Calculated properties

## rhombohedral Al₅P₄As (space group R3m)
PET-OMat-S (machine-learned potential) results
elastic constant C44: 40.23 GPa
Poisson's ratio (Hill average): 0.259
Vickers hardness (empirical estimate): 6.859 GPa
longitudinal speed of sound in a polycrystal: 7.340 km/s
transverse speed of sound in a polycrystal: 4.187 km/s
elastic Debye temperature: 499.1 K

## orthorhombic YSn (space group Cmcm)
OFR2 results
density of states within about 0.2 eV of the Fermi level: 0.533 states/eV per atom
mean Fermi velocity: 4.730 10⁵ m/s

## monoclinic Li₂ThGeSeS₃ (space group Pm)
PET-MAD-S 1.6 (machine-learned potential) results
volume: 21.6 Å³/atom

## hexagonal Sc₃Pd₂Zn₃ (space group P6̄2m)
PET-OMAD-S (machine-learned potential) results
formation energy: -0.59 eV/atom

## Au2CuSbSe4 (space group I-42m)
vdW-DF2 results
volume: 29.5 Å³/atom

## trigonal VInBiF₆ (space group P3)
DFT-r2SCAN results
magnetic moment: 0.33 μB/atom

## Al4PBiSb2 (space group P-4m2)
r²SCAN0 results
volume: 27.1 Å³/atom

## trigonal CaZrTeO₆ (space group P312)
DFT-PBEsol results
shear modulus (Hill average): 46.61 GPa
Young's modulus (Hill average): 120.8 GPa
elastic constant C11: 226.1 GPa
elastic constant C12: 115.8 GPa
elastic constant C13: 53.23 GPa